DFT results

r2SCAN meta-GGA predicts that a neutral Zn vacancy defect in zincblende ZnS [F4̄3m, #216] (zinc chemical potential at its upper limit) has a formation energy of 4.65 eV.
r2SCAN+rVV10 predicts that Ba2BiInS5 [Cmc21] has a mass density of 5.14 g/cm3, a formation energy ΔEcp relative to the most competing phases of -21 meV/atom and a cohesive energy of 4.28 eV per atom. When it is measured, the density is 5.118 g/cm³ (single crystal, 293 K, X-ray density, single-crystal X-ray diffraction).
r2SCAN+rVV10 gives Mo₄N₃(110) [Imm2, #44] a γ_surf of 2.90 J m-2.
r2SCAN+U+rVV10 predicts that TlNi₂GeO₇As(0001) [R3̄, #148] has an E_vac − E_VBM of 5.82 eV.
r2SCAN, against HSE06's band edges gives Ni replacing Cu in ZnCuLiSiS₄ [Pc, #7] a donor ionisation energy (EC − ED) of 2.57 eV, an acceptor level position above Ev of 2.57 eV, a trap depth of the deepest defect level, relative to the nearest band edge of 1.10 eV, a peak position of the acceptor luminescence band of 2.28 eV and a classical capture barrier of 4.54 eV.
r2SCAN meta-GGA predicts that Be₄GeN₄(001) [P4₂/nmc, #137] has a γ_surf of 1.79 J m-2.
band alignment in G0W0 (on r2SCAN's bands) predicts that Pt₄Br₇F₉(100) [P1, #1] (remark: from the mean of two unlike faces) has a G0W0 ionization potential of 9.11 eV and an E_vac − E_CBM (G0W0, most stable face) of 6.14 eV.
r2SCAN meta-GGA gives V3Ga2N2 [P-6m2] a K0 of 154 GPa.
r2SCAN meta-GGA predicts that Sr3Ge2Sb4 [Cc] has a high-frequency dielectric constant ε∞ (r2SCAN) of 11.94.
r2SCAN meta-GGA gives SnTa₂C [P6₃/mmc, #194] a shear modulus of 85 GPa and a Young's modulus E of 222 GPa.
r2SCAN meta-GGA gives Al₄₄LaSi₁₅ [P4/m, #83] a mass density of 3.06 g/cm3, a formation energy ΔEcp relative to the most competing phases of 190 meV/atom, a cohesive energy of 3.71 eV per atom and a N(EF) of 0.39 per eV per atom.
r2SCAN meta-GGA gives Ga₂IrTa₇ [P2/m, #10] an E_f of -0.35 eV per atom.